Relaxed structures from a DFT study of these cases:
- Mo(CO)6 adsorbed on a full inhibitor layer of octylphosphonic acid (bound by OctPO3H2 → PC8H18O3* + ½ H2; 5.0 per nm²) on bare TiN(100)
- the reaction [C8H18O3P]* + Mo(CO)6 → [C8H18O3P]Mo(CO)5* + CO at a full inhibitor layer of octylphosphonic acid (bound by OctPO3H2 → PC8H18O3* + ½ H2; 5.0 per nm²) on bare TiN(100)
- the reaction Mo(CO)6 → Mo(CO)5* + CO* at a full inhibitor layer of octylphosphonic acid (bound by OctPO3H2 → PC8H18O3* + ½ H2; 5.0 per nm²) on bare TiN(100)
- Mo(CO)6 adsorbed on a full inhibitor layer of octylphosphonic acid (bound by OctPO3H2 → PC8H18O3* + ½ H2; 5.0 per nm²), less one molecule per cell, on bare TiN(100)
- the reaction [C8H18O3P]* + Mo(CO)6 → [C8H18O3P]Mo(CO)5* + CO at a full inhibitor layer of octylphosphonic acid (bound by OctPO3H2 → PC8H18O3* + ½ H2; 5.0 per nm²), less one molecule per cell, on bare TiN(100)
- the reaction Mo(CO)6 → Mo(CO)5* + CO* at a full inhibitor layer of octylphosphonic acid (bound by OctPO3H2 → PC8H18O3* + ½ H2; 5.0 per nm²), less one molecule per cell, on bare TiN(100)

They can include metastable forms and reference structures, such as a clean host or a free molecule. Learned potentials proposed many of the starting structures, and made any amorphous part.

A slab (C78H162MoN80O33P9Ti80), relaxed in r2SCAN+rVV10 with the first 80 atoms held:
443
Lattice="13.3585 0 0 0 13.3585 0 0 0 37.5" pbc="T T F"
N 0 0 6
N 6.679 0 6
Ti 4.676 0.668 6
Ti 11.355 0.668 6
N 2.672 1.336 6
N 9.351 1.336 6
Ti 0.668 2.004 6
Ti 7.347 2.004 6
N 5.343 2.672 6
N 12.023 2.672 6
Ti 3.34 3.34 6
Ti 10.019 3.34 6
N 1.336 4.008 6
N 8.015 4.008 6
Ti 6.011 4.676 6
Ti 12.691 4.676 6
N 4.008 5.343 6
N 10.687 5.343 6
Ti 2.004 6.011 6
Ti 8.683 6.011 6
N 0 6.679 6
N 6.679 6.679 6
Ti 4.676 7.347 6
Ti 11.355 7.347 6
N 2.672 8.015 6
N 9.351 8.015 6
Ti 0.668 8.683 6
Ti 7.347 8.683 6
N 5.343 9.351 6
N 12.023 9.351 6
Ti 3.34 10.019 6
Ti 10.019 10.019 6
N 1.336 10.687 6
N 8.015 10.687 6
Ti 6.011 11.355 6
Ti 12.691 11.355 6
N 4.008 12.023 6
N 10.687 12.023 6
Ti 2.004 12.691 6
Ti 8.683 12.691 6
Ti 0 0 8.112
Ti 6.679 0 8.112
N 4.676 0.668 8.112
N 11.355 0.668 8.112
Ti 2.672 1.336 8.112
Ti 9.351 1.336 8.112
N 0.668 2.004 8.112
N 7.347 2.004 8.112
Ti 5.343 2.672 8.112
Ti 12.023 2.672 8.112
N 3.34 3.34 8.112
N 10.019 3.34 8.112
Ti 1.336 4.008 8.112
Ti 8.015 4.008 8.112
N 6.011 4.676 8.112
N 12.691 4.676 8.112
Ti 4.008 5.343 8.112
Ti 10.687 5.343 8.112
N 2.004 6.011 8.112
N 8.683 6.011 8.112
Ti 0 6.679 8.112
Ti 6.679 6.679 8.112
N 4.676 7.347 8.112
N 11.355 7.347 8.112
Ti 2.672 8.015 8.112
Ti 9.351 8.015 8.112
N 0.668 8.683 8.112
N 7.347 8.683 8.112
Ti 5.343 9.351 8.112
Ti 12.023 9.351 8.112
N 3.34 10.019 8.112
N 10.019 10.019 8.112
Ti 1.336 10.687 8.112
Ti 8.015 10.687 8.112
N 6.011 11.355 8.112
N 12.691 11.355 8.112
Ti 4.008 12.023 8.112
Ti 10.687 12.023 8.112
N 2.004 12.691 8.112
N 8.683 12.691 8.112
Ti 4.677 0.676 10.235
Ti 11.353 0.658 10.229
Ti 0.663 2.006 10.231
Ti 7.352 2.005 10.225
Ti 3.338 3.337 10.223
Ti 10.02 3.338 10.225
N 8.014 4.004 10.246
Ti 6 4.66 10.22
Ti 12.684 4.671 10.226
Ti 1.993 6.014 10.23
Ti 8.698 5.986 10.212
N 6.679 6.68 10.234
Ti 11.375 7.344 10.224
Ti 4.655 7.354 10.215
N 9.351 8.014 10.232
Ti 0.678 8.683 10.227
Ti 7.332 8.711 10.215
N 12.027 9.351 10.249
Ti 3.347 10.023 10.233
Ti 10.028 10.035 10.217
Ti 6.01 11.352 10.223
Ti 12.689 11.358 10.236
Ti 2.005 12.688 10.227
Ti 8.677 12.685 10.237
N 0 0 10.26
N 6.678 0.001 10.261
N 2.669 1.336 10.257
N 9.351 1.331 10.259
N 5.344 2.67 10.258
N 12.02 2.667 10.26
N 1.333 4.008 10.258
N 4.002 5.345 10.25
N 10.69 5.342 10.251
N 0.001 6.678 10.258
N 2.668 8.018 10.259
N 5.339 9.351 10.259
N 1.337 10.687 10.26
N 8.016 10.69 10.254
N 4.01 12.027 10.261
N 10.685 12.024 10.262
Ti 6.684 6.682 12.21
Ti 9.348 8.011 12.209
N 11.362 0.647 12.292
N 4.67 0.695 12.312
N 0.656 2.02 12.306
N 7.355 1.994 12.289
N 3.347 3.332 12.287
N 10.01 3.352 12.297
Ti 8.03 4.024 12.346
N 6.007 4.709 12.293
N 12.693 4.66 12.293
Ti 3.992 5.351 12.342
N 1.991 6.029 12.305
N 8.675 6.027 12.331
N 4.692 7.329 12.283
N 11.339 7.363 12.309
N 0.676 8.669 12.297
N 7.353 8.664 12.338
Ti 12.03 9.349 12.34
N 3.336 10.038 12.309
N 10.027 9.991 12.286
N 6.023 11.337 12.285
N 12.681 11.363 12.323
N 2.015 12.678 12.289
N 8.673 12.695 12.324
Ti 6.684 0.007 12.367
Ti 2.672 1.343 12.357
Ti 9.346 1.327 12.383
Ti 5.348 2.687 12.382
Ti 12.015 2.675 12.368
Ti 1.325 4.004 12.378
Ti 10.674 5.347 12.374
Ti 13.348 6.677 12.366
Ti 2.671 8.016 12.39
Ti 5.361 9.345 12.402
Ti 1.334 10.691 12.361
Ti 8.006 10.663 12.378
Ti 4.009 12.019 12.384
Ti 10.674 12.008 12.372
Ti 13.351 13.352 12.382
O 0.213 0.07 14.365
O 2.465 1.259 14.437
O 9.55 1.376 14.36
O 5.567 2.887 14.363
O 7.902 3.956 14.401
O 1.525 4.083 14.363
O 3.762 5.282 14.431
O 10.834 5.392 14.36
O 2.905 8.089 14.364
O 5.202 9.218 14.403
O 12.248 9.386 14.407
O 8.202 10.641 14.37
O 4.224 12.131 14.363
O 6.504 13.278 14.443
O 11.81 2.553 14.452
O 13.108 6.564 14.469
O 1.14 10.598 14.459
O 10.465 11.826 14.49
H 5.077 5.213 15.116
P 1.226 0.801 15.228
H 3.792 1.101 15.241
P 10.572 2.081 15.237
P 6.589 3.69 15.15
P 2.532 4.814 15.231
P 11.813 6.176 15.211
H 11.486 8.277 15.176
P 3.969 8.799 15.195
P 9.202 11.377 15.246
P 5.235 12.878 15.219
H 13.146 2.378 15.301
H 9.216 3.728 15.322
H 1.062 6.359 15.328
P 13.277 10.145 15.259
H 2.553 10.395 15.3
H 11.772 11.665 15.332
H 7.821 13.019 15.303
O 5.991 5.087 15.548
O 11.111 7.501 15.699
O 4.545 0.786 15.829
O 0.514 2.027 15.898
O 9.868 3.291 15.942
O 1.809 6.027 15.914
O 3.27 10.031 15.886
O 12.528 11.348 15.924
O 8.508 12.613 15.913
H 5.135 7.029 16.213
H 11.783 0.337 16.266
H 3.772 3.091 16.258
H 1.147 8.42 16.286
H 10.266 9.547 16.305
H 2.454 12.447 16.294
H 7.621 2.02 16.421
H 12.848 4.426 16.351
H 6.376 11.169 16.376
C 11.034 1.047 16.624
C 3.049 3.823 16.628
C 4.474 7.811 16.59
C 9.576 10.319 16.646
C 1.703 13.163 16.639
C 6.933 2.833 16.677
C 12.172 5.221 16.686
C 0.405 9.133 16.654
C 5.656 11.935 16.676
H 10.129 0.474 16.843
H 8.63 9.803 16.849
H 2.151 3.269 16.914
H 11.23 4.73 16.939
H 12.872 8.561 16.92
H 4.734 11.411 16.937
H 0.802 12.593 16.88
H 5.992 2.357 16.968
H 3.567 7.324 16.958
H 6.083 9.043 17.342
H 8.361 4.25 17.495
H 3.08 1.138 17.645
H 4.521 5.108 17.565
H 1.79 10.475 17.639
H 7.045 13.325 17.599
H 12.412 2.345 17.675
H 0.298 6.471 17.652
C 5.166 8.574 17.716
H 11.002 11.551 17.702
C 7.489 3.678 17.822
C 3.601 4.585 17.835
C 2.188 0.557 17.88
C 11.516 1.76 17.886
C 12.747 5.93 17.912
C 0.923 9.866 17.893
C 10.097 10.981 17.92
C 6.153 12.755 17.867
H 6.734 4.406 18.137
H 2.879 5.35 18.144
H 4.519 9.385 18.069
H 5.386 0.123 18.153
H 1.417 1.267 18.199
H 10.751 2.464 18.228
H 12.024 6.666 18.283
H 0.148 10.545 18.267
H 9.356 11.696 18.294
H 6.148 6.84 18.524
H 8.549 1.997 18.625
H 0.393 4.162 18.612
H 2.004 8.133 18.568
H 11.111 9.206 18.592
H 12.518 13.357 18.616
H 4.556 2.852 18.689
H 7.165 11.067 18.73
H 3.222 12.205 18.678
C 5.497 7.649 18.879
C 11.822 0.761 18.995
C 7.875 2.784 18.99
C 3.874 3.651 19.009
C 13.073 4.926 19.017
C 1.31 8.876 18.986
C 10.413 9.95 18.999
C 2.502 12.959 19.024
C 6.475 11.857 19.052
H 4.573 7.166 19.221
H 10.905 0.221 19.265
H 2.942 3.15 19.296
H 12.16 4.392 19.308
H 0.422 8.315 19.299
H 9.501 9.395 19.261
H 1.596 12.405 19.296
H 6.98 2.261 19.354
H 5.562 11.34 19.375
H 7.094 8.819 19.724
H 9.473 3.978 19.802
H 5.41 4.841 19.935
H 2.871 10.044 19.896
H 8.018 13.086 19.909
H 3.996 0.808 19.992
H 13.354 1.913 19.967
H 1.291 6.043 19.962
H 11.927 11.121 19.969
C 8.542 3.508 20.149
C 6.157 8.354 20.054
C 12.417 1.409 20.235
C 4.468 4.358 20.22
C 1.952 9.528 20.202
C 11.014 10.579 20.247
C 7.086 12.601 20.23
C 3.063 0.296 20.257
C 0.353 5.553 20.25
H 5.515 9.178 20.392
H 6.417 0.056 20.542
H 7.898 4.326 20.497
H 3.797 5.169 20.534
H 2.37 1.085 20.577
H 11.745 2.202 20.591
H 13.06 6.348 20.638
H 1.285 10.308 20.593
H 10.325 11.341 20.638
H 9.437 1.719 20.93
H 7.051 6.581 20.875
H 2.903 7.732 20.914
H 1.245 3.73 20.969
H 12.007 8.805 20.965
H 13.323 12.973 21.003
H 5.343 2.585 21.063
H 7.985 10.844 21.079
H 3.978 11.893 21.085
C 6.434 7.42 21.222
C 8.838 2.562 21.304
C 2.27 8.537 21.314
C 12.675 0.425 21.366
C 4.717 3.423 21.396
C 0.628 4.549 21.363
C 11.343 9.589 21.356
C 7.369 11.689 21.415
C 3.319 12.705 21.42
H 5.489 6.978 21.561
H 1.341 8.052 21.64
H 7.895 2.121 21.652
H 3.766 2.977 21.712
H 13.041 4.089 21.677
H 10.427 9.078 21.68
H 2.376 12.224 21.708
H 11.73 13.302 21.651
H 6.426 11.248 21.765
H 8.082 8.518 22.062
H 10.518 3.614 22.157
H 3.914 9.606 22.202
H 12.936 10.741 22.223
H 9.013 12.815 22.225
H 0.916 1.505 22.313
H 6.351 4.512 22.275
H 2.293 5.562 22.281
H 4.903 0.459 22.359
C 7.126 8.094 22.397
C 9.557 3.195 22.485
C 2.961 9.163 22.518
C 3.939 0.016 22.639
C 13.309 1.064 22.591
C 5.385 4.096 22.587
C 1.321 5.15 22.579
C 12.004 10.264 22.551
C 8.065 12.384 22.575
H 6.525 8.947 22.738
H 12.686 1.902 22.927
H 8.972 4.046 22.861
H 4.781 4.954 22.91
H 0.735 6.002 22.949
H 2.353 9.997 22.893
H 11.36 11.081 22.903
H 7.458 13.235 22.912
H 3.307 0.856 22.957
H 10.353 1.343 23.221
H 7.94 6.282 23.207
H 2.085 3.287 23.329
H 3.794 7.328 23.263
H 6.175 2.285 23.425
H 12.927 8.5 23.366
H 8.918 10.594 23.398
H 0.764 12.607 23.392
H 4.732 11.562 23.471
C 9.788 2.197 23.612
C 7.372 7.149 23.565
C 3.213 8.175 23.65
C 0.152 0.089 23.741
C 1.523 4.148 23.708
C 12.302 9.332 23.716
C 5.6 3.155 23.765
C 8.336 11.455 23.751
C 4.143 12.422 23.81
H 8.821 1.794 23.934
O 11.508 5.995 23.907
H 6.411 6.756 23.917
H 0.547 3.751 24.015
H 2.256 7.755 23.98
H 12.54 13.015 24.015
H 4.63 2.761 24.093
H 11.363 8.883 24.061
H 7.384 11.046 24.111
H 3.171 12.016 24.117
H 9.096 8.164 24.399
H 11.502 3.165 24.523
H 4.91 9.192 24.542
H 7.3 4.178 24.646
H 3.235 5.096 24.648
H 0.586 10.473 24.556
H 10.033 12.533 24.566
H 5.813 0.098 24.73
H 1.776 1.137 24.728
C 8.115 7.802 24.721
C 10.516 2.787 24.809
C 3.938 8.789 24.839
C 6.314 3.806 24.941
C 2.24 4.732 24.916
C 12.988 10.048 24.871
C 9.071 12.133 24.899
C 0.795 0.717 24.969
C 11.599 6.116 25.038
C 4.829 13.068 25.006
H 7.564 8.661 25.114
H 9.949 3.622 25.228
H 12.369 10.868 25.244
H 5.747 4.658 25.327
H 1.687 5.58 25.325
H 3.359 9.611 25.27
H 8.491 12.97 25.297
H 4.242 0.546 25.393
H 0.179 1.529 25.363
H 8.266 7.101 25.544
H 10.659 2.048 25.601
H 4.107 8.054 25.628
H 2.356 3.992 25.712
H 13.187 9.378 25.707
H 9.264 11.438 25.718
H 6.457 3.103 25.764
H 4.968 12.353 25.819
H 0.933 13.345 25.768
C 0.23 7.121 27.037
C 10.857 8.152 26.996
O 10.377 9.186 26.955
Mo 11.713 6.285 27.09
O 1.276 7.58 27.071
O 13.067 3.394 27.234
C 12.578 4.424 27.177
C 9.848 5.444 27.268
O 8.813 4.983 27.406
C 11.778 6.416 29.136
O 11.807 6.482 30.275

A slab (C78H162MoN80O33P9Ti80), relaxed in r2SCAN+rVV10 with the first 80 atoms held:
443
Lattice="13.3585 0 0 0 13.3585 0 0 0 37.5" pbc="T T F"
N 0 0 6
N 6.679 0 6
Ti 4.676 0.668 6
Ti 11.355 0.668 6
N 2.672 1.336 6
N 9.351 1.336 6
Ti 0.668 2.004 6
Ti 7.347 2.004 6
N 5.343 2.672 6
N 12.023 2.672 6
Ti 3.34 3.34 6
Ti 10.019 3.34 6
N 1.336 4.008 6
N 8.015 4.008 6
Ti 6.011 4.676 6
Ti 12.691 4.676 6
N 4.008 5.343 6
N 10.687 5.343 6
Ti 2.004 6.011 6
Ti 8.683 6.011 6
N 0 6.679 6
N 6.679 6.679 6
Ti 4.676 7.347 6
Ti 11.355 7.347 6
N 2.672 8.015 6
N 9.351 8.015 6
Ti 0.668 8.683 6
Ti 7.347 8.683 6
N 5.343 9.351 6
N 12.023 9.351 6
Ti 3.34 10.019 6
Ti 10.019 10.019 6
N 1.336 10.687 6
N 8.015 10.687 6
Ti 6.011 11.355 6
Ti 12.691 11.355 6
N 4.008 12.023 6
N 10.687 12.023 6
Ti 2.004 12.691 6
Ti 8.683 12.691 6
Ti 0 0 8.112
Ti 6.679 0 8.112
N 4.676 0.668 8.112
N 11.355 0.668 8.112
Ti 2.672 1.336 8.112
Ti 9.351 1.336 8.112
N 0.668 2.004 8.112
N 7.347 2.004 8.112
Ti 5.343 2.672 8.112
Ti 12.023 2.672 8.112
N 3.34 3.34 8.112
N 10.019 3.34 8.112
Ti 1.336 4.008 8.112
Ti 8.015 4.008 8.112
N 6.011 4.676 8.112
N 12.691 4.676 8.112
Ti 4.008 5.343 8.112
Ti 10.687 5.343 8.112
N 2.004 6.011 8.112
N 8.683 6.011 8.112
Ti 0 6.679 8.112
Ti 6.679 6.679 8.112
N 4.676 7.347 8.112
N 11.355 7.347 8.112
Ti 2.672 8.015 8.112
Ti 9.351 8.015 8.112
N 0.668 8.683 8.112
N 7.347 8.683 8.112
Ti 5.343 9.351 8.112
Ti 12.023 9.351 8.112
N 3.34 10.019 8.112
N 10.019 10.019 8.112
Ti 1.336 10.687 8.112
Ti 8.015 10.687 8.112
N 6.011 11.355 8.112
N 12.691 11.355 8.112
Ti 4.008 12.023 8.112
Ti 10.687 12.023 8.112
N 2.004 12.691 8.112
N 8.683 12.691 8.112
Ti 4.677 0.676 10.234
Ti 11.353 0.658 10.229
Ti 0.663 2.005 10.231
Ti 7.352 2.004 10.225
Ti 3.338 3.337 10.223
Ti 10.02 3.338 10.225
N 8.013 4.004 10.247
Ti 6 4.66 10.22
Ti 12.684 4.671 10.225
Ti 1.994 6.014 10.23
Ti 8.698 5.986 10.212
N 6.679 6.68 10.234
Ti 11.375 7.344 10.223
Ti 4.655 7.354 10.216
N 9.351 8.014 10.232
Ti 0.678 8.683 10.227
Ti 7.332 8.711 10.216
N 12.028 9.351 10.249
Ti 3.347 10.023 10.233
Ti 10.028 10.035 10.217
Ti 6.011 11.352 10.223
Ti 12.689 11.358 10.236
Ti 2.005 12.688 10.226
Ti 8.677 12.685 10.237
N 0.001 0 10.26
N 6.678 0 10.261
N 2.669 1.335 10.258
N 9.351 1.331 10.26
N 5.344 2.669 10.258
N 12.019 2.667 10.26
N 1.333 4.008 10.258
N 4.001 5.345 10.251
N 10.69 5.342 10.251
N 0.001 6.677 10.259
N 2.669 8.018 10.26
N 5.339 9.351 10.259
N 1.336 10.687 10.26
N 8.017 10.689 10.255
N 4.01 12.027 10.261
N 10.684 12.024 10.263
Ti 6.684 6.682 12.21
Ti 9.348 8.01 12.21
N 11.361 0.647 12.291
N 4.67 0.694 12.311
N 0.655 2.02 12.305
N 7.355 1.993 12.288
N 3.347 3.331 12.286
N 10.009 3.352 12.297
Ti 8.029 4.023 12.348
N 6.007 4.708 12.294
N 12.693 4.66 12.292
Ti 3.993 5.349 12.343
N 1.991 6.03 12.304
N 8.675 6.026 12.332
N 4.693 7.33 12.283
N 11.339 7.363 12.308
N 0.677 8.669 12.296
N 7.353 8.664 12.338
Ti 12.03 9.35 12.34
N 3.336 10.038 12.307
N 10.027 9.991 12.287
N 6.023 11.337 12.284
N 12.681 11.363 12.322
N 2.015 12.678 12.287
N 8.673 12.695 12.324
Ti 6.684 0.006 12.369
Ti 2.672 1.343 12.359
Ti 9.345 1.327 12.383
Ti 5.348 2.685 12.381
Ti 12.015 2.675 12.369
Ti 1.325 4.005 12.376
Ti 10.673 5.346 12.374
Ti 13.348 6.678 12.366
Ti 2.672 8.016 12.391
Ti 5.361 9.346 12.402
Ti 1.335 10.691 12.362
Ti 8.007 10.663 12.38
Ti 4.008 12.019 12.382
Ti 10.674 12.008 12.374
Ti 13.351 13.352 12.381
O 0.213 0.069 14.365
O 2.466 1.258 14.438
O 9.549 1.377 14.361
O 11.809 2.554 14.45
O 5.565 2.873 14.362
O 7.897 3.95 14.402
O 1.521 4.086 14.36
O 3.765 5.276 14.43
O 10.834 5.393 14.36
O 2.911 8.089 14.368
O 5.201 9.229 14.401
O 12.251 9.388 14.405
O 8.207 10.639 14.376
O 4.219 12.127 14.362
O 6.5 13.274 14.444
O 13.109 6.566 14.467
O 1.145 10.598 14.456
O 10.466 11.831 14.491
H 5.079 5.191 15.128
P 1.226 0.802 15.228
H 3.795 1.094 15.249
P 10.572 2.083 15.237
P 6.59 3.668 15.155
P 2.531 4.813 15.227
P 11.814 6.178 15.209
H 11.486 8.279 15.174
P 3.976 8.798 15.199
P 5.233 12.868 15.219
H 13.147 2.38 15.298
H 9.218 3.732 15.322
H 1.069 6.363 15.328
P 13.282 10.145 15.255
H 2.566 10.395 15.316
P 9.206 11.377 15.25
H 11.781 11.668 15.333
H 7.825 13.018 15.311
O 5.986 5.058 15.571
O 11.111 7.503 15.696
O 4.542 0.772 15.839
O 0.513 2.028 15.897
O 9.869 3.296 15.94
O 1.816 6.029 15.911
O 3.274 10.02 15.904
O 12.534 11.347 15.924
O 8.509 12.611 15.922
H 5.154 7.022 16.16
H 11.788 0.346 16.271
H 3.763 3.083 16.252
H 12.852 4.431 16.348
H 1.164 8.427 16.276
H 10.289 9.558 16.303
H 2.455 12.453 16.301
H 7.633 1.988 16.403
H 6.392 11.164 16.354
C 11.036 1.054 16.626
C 3.042 3.817 16.621
C 4.514 7.802 16.575
C 0.416 9.133 16.646
C 1.701 13.167 16.642
C 6.939 2.793 16.67
C 12.175 5.225 16.685
C 9.595 10.323 16.65
C 5.658 11.912 16.665
H 10.133 0.479 16.847
H 2.142 3.267 16.905
H 11.235 4.733 16.941
H 12.888 8.551 16.913
H 8.656 9.796 16.861
H 4.745 11.367 16.913
H 0.801 12.595 16.881
H 6 2.308 16.951
H 3.624 7.313 16.978
H 6.095 9.121 17.238
H 8.358 4.202 17.519
H 3.066 1.157 17.645
H 4.521 5.09 17.559
H 0.302 6.48 17.642
H 1.77 10.511 17.626
H 7.017 13.308 17.624
H 12.404 2.37 17.67
C 5.276 8.543 17.676
H 10.997 11.601 17.685
C 7.486 3.621 17.831
C 3.595 4.576 17.828
C 2.18 0.566 17.882
C 11.515 1.776 17.885
C 12.752 5.938 17.907
C 0.927 9.87 17.884
C 10.123 10.991 17.918
C 6.137 12.712 17.876
H 2.879 5.348 18.135
H 5.354 0.056 18.18
H 1.402 1.267 18.203
H 10.743 2.472 18.228
H 6.728 4.34 18.155
H 6.509 6.864 18.152
H 4.612 9.26 18.172
H 12.03 6.674 18.278
H 0.136 10.52 18.275
H 9.364 11.669 18.323
H 2.099 8.189 18.535
H 11.253 9.27 18.545
H 12.546 0.033 18.619
H 8.552 1.932 18.615
H 0.407 4.177 18.608
H 4.535 2.838 18.688
C 5.839 7.551 18.685
H 7.209 11.044 18.693
H 3.246 12.234 18.68
C 11.836 0.783 18.996
C 7.87 2.709 18.987
C 3.859 3.644 19.004
C 13.084 4.939 19.013
C 1.363 8.885 18.961
C 10.517 9.962 18.975
C 6.479 11.788 19.035
C 2.51 12.973 19.026
H 5.021 6.933 19.071
H 9.646 9.347 19.241
H 10.928 0.228 19.266
H 6.976 2.174 19.336
H 2.923 3.152 19.297
H 12.173 4.401 19.307
H 0.506 8.271 19.257
H 5.588 11.217 19.328
H 1.614 12.399 19.294
H 7.279 8.938 19.509
H 9.446 3.913 19.825
H 5.406 4.825 19.899
H 8.144 6.701 19.93
C 6.59 8.163 19.864
H 2.845 10.128 19.904
H 11.95 11.235 19.943
H 7.951 13.059 19.949
H 3.96 0.874 19.993
H 13.34 1.972 19.967
H 1.297 6.068 19.951
C 12.417 1.444 20.236
C 8.521 3.424 20.16
C 4.462 4.361 20.203
C 0.363 5.572 20.243
C 1.957 9.552 20.192
C 11.097 10.606 20.226
C 7.042 12.518 20.244
C 3.052 0.322 20.261
H 7.865 4.228 20.514
H 3.802 5.186 20.505
H 5.882 8.667 20.534
H 2.328 1.078 20.593
H 11.726 2.218 20.595
H 13.065 6.363 20.63
C 7.378 7.091 20.61
H 1.24 10.282 20.59
H 6.33 13.286 20.576
H 10.355 11.292 20.658
H 6.706 6.25 20.818
H 9.449 1.648 20.936
H 3.031 7.82 20.89
H 12.301 8.942 20.879
H 1.277 3.761 20.965
H 0.029 13.042 21.001
H 5.362 2.62 21.087
H 8.041 10.796 21.056
H 4.074 11.973 21.074
C 8.826 2.474 21.308
C 2.323 8.561 21.289
C 11.541 9.616 21.295
C 12.704 0.464 21.364
C 4.718 3.454 21.398
C 0.648 4.572 21.357
C 7.364 11.588 21.404
C 3.359 12.734 21.413
H 7.89 2.009 21.644
H 1.427 7.997 21.574
H 10.696 8.977 21.582
H 11.777 13.303 21.639
H 3.775 3 21.724
H 13.066 4.1 21.668
H 6.448 11.075 21.727
H 2.449 12.186 21.686
H 8.659 8.396 21.763
C 8.034 7.508 21.922
H 10.472 3.563 22.181
H 6.331 4.6 22.243
H 8.719 6.709 22.234
H 0.884 1.617 22.328
H 2.296 5.61 22.281
H 3.851 9.731 22.258
H 12.99 10.882 22.255
H 8.913 12.808 22.257
H 4.846 0.595 22.38
C 9.517 3.121 22.499
C 2.921 9.213 22.528
C 12.098 10.308 22.531
C 3.921 0.07 22.647
C 13.303 1.12 22.599
C 5.371 4.177 22.568
C 1.328 5.184 22.574
C 7.995 12.303 22.588
H 12.635 1.918 22.945
H 8.908 3.957 22.868
H 4.748 5.034 22.859
H 0.728 6.028 22.939
H 6.528 8.723 22.89
H 2.238 9.993 22.891
H 11.368 11.048 22.889
H 7.324 13.101 22.934
H 3.221 0.848 22.98
H 6.291 6.996 23.074
C 7.058 7.779 23.064
H 10.35 1.288 23.239
H 2.126 3.341 23.338
H 3.853 7.43 23.278
H 13.146 8.601 23.322
H 8.973 10.57 23.383
H 0.874 12.713 23.382
H 6.209 2.423 23.476
H 4.877 11.683 23.452
C 9.76 2.128 23.627
C 0.197 0.141 23.736
C 1.535 4.188 23.707
C 3.197 8.225 23.654
C 12.441 9.365 23.675
C 8.324 11.376 23.749
C 5.613 3.291 23.782
O 11.529 5.961 23.811
C 4.2 12.473 23.8
H 8.801 1.699 23.937
H 2.26 7.733 23.936
H 0.565 3.766 23.997
H 11.533 8.826 23.973
H 12.616 12.994 23.986
H 4.657 2.889 24.136
H 7.404 10.889 24.095
H 3.27 11.966 24.081
C 7.755 7.816 24.419
H 8.551 8.564 24.434
H 11.437 3.142 24.552
H 7.295 4.397 24.582
H 8.209 6.844 24.638
H 4.772 9.353 24.631
H 0.588 10.621 24.6
H 9.941 12.545 24.598
H 3.207 5.178 24.676
H 5.749 0.283 24.772
H 1.726 1.285 24.768
C 10.462 2.732 24.831
C 6.322 4.023 24.912
C 2.216 4.789 24.927
C 11.561 6.108 24.943
C 3.824 8.869 24.882
C 13.027 10.098 24.874
C 8.997 12.091 24.912
C 0.776 0.79 24.984
C 4.801 13.155 25.02
H 7.061 8.05 25.229
H 9.868 3.547 25.253
H 5.741 4.886 25.251
H 1.635 5.623 25.325
H 3.165 9.634 25.303
H 12.325 10.844 25.256
H 8.362 12.893 25.297
H 4.131 0.566 25.411
H 0.097 1.546 25.385
H 10.625 1.994 25.619
H 2.337 4.052 25.725
H 4.018 8.133 25.665
H 13.268 9.421 25.693
H 9.211 11.409 25.735
H 0.956 0.054 25.771
H 6.49 3.376 25.775
H 4.994 12.441 25.824
O 10.308 9.25 26.737
C 10.767 8.208 26.817
Mo 11.568 6.326 26.993
C 0.106 7.114 27.029
C 9.661 5.568 27.096
O 1.158 7.553 27.111
C 12.38 4.445 27.171
O 8.596 5.169 27.192
O 12.847 3.409 27.278
C 11.528 6.502 29.036
O 11.501 6.595 30.173
